crystal; space group; system; functional; remark; substitution energy E_sub [eV]
ZnCd5Se6; R3, rhombohedral; substitutional bismuth impurity at the cadmium site (site 2 of 3), substituted fraction x = 1/10; SevenNet-0+D3(BJ) (machine-learned potential); -; 0.98
CuAlSn2O6; R3; Ga substituting for Al, 1 in 4; PET-OMAD-S (machine-learned potential); -; 2.76
wurtzite LiBr; P63mc; Ag substituting for Li, 1 in 18; DFT-PBEsol; -; 2.58
FeSi-type cobalt monosilicide; -; substitutional indium impurity at the silicon site, substituted fraction x = 1/16; SevenNet-0 (machine-learned potential); -; 2.25
ordered Ge0.25Si0.75O2; Cmmm, orthorhombic; substitutional aluminum impurity at the germanium site, substituted fraction x = 1/4; PET-OMat-S+D3(BJ) (machine-learned potential); -; -2.54
WSeTe; P6_3mc, hexagonal; substitutional arsenic impurity at the tellurium site, substituted fraction x = 1/8; PBE+D3(BJ); -; 0.60
calcite-type aluminium orthoborate; -; substitutional mercury impurity at the aluminum site, substituted fraction x = 1/8; DFT-PBE; -; 9.20
ordered ZnS0.5Se0.5; R3m, rhombohedral; substitutional chlorine impurity at the sulfur site (site 2 of 2), substituted fraction x = 1/8; AM05; doubtful: it includes the strain energy of another functional's geometry; 1.67
GeSi5; Cm, monoclinic; substitutional phosphorus impurity at the silicon site (site 1 of 10), substituted fraction x = 1/30; DFT-PBEsol; doubtful; 0.05
PtLiF6; R-3, rhombohedral; substitutional antimony impurity at the platinum site, substituted fraction x = 1/4; DFT-PBEsol; -; -5.13
BaMn2P2; I4/mmm; Se substituting for P, 1 in 10; DFT (LDA); doubtful: it includes the strain energy of another functional's geometry; 0.30
CdZn3S3Se; Cm; Sb substituting for Se, under +1.6% of biaxial strain in the (001) plane (on the ordered crystal's own axes), 1 in 4; vdW-DF-cx; doubtful: it includes the strain energy of another functional's geometry; 2.45
LiSbSe2; -; S substituting for Se (6-fold site) in a sheet, 1 in 16; DFT-PBEsol; doubtful; -0.17
Al6WTi; P4/mmm, tetragonal; substitutional molybdenum impurity at the tungsten site, substituted fraction x = 1/4; DFT-PBEsol; -; -0.64
Sb3AsSe3; R3m, rhombohedral; substitutional sulfur impurity at the arsenic site, substituted fraction x = 1/4; DFT-PBEsol; -; 1.25
SnCdPb4Te6; P-3m1, trigonal; substitutional antimony impurity at the lead site (site 2 of 2), substituted fraction x = 1/12; PET-OMat-S (machine-learned potential); -; 0.77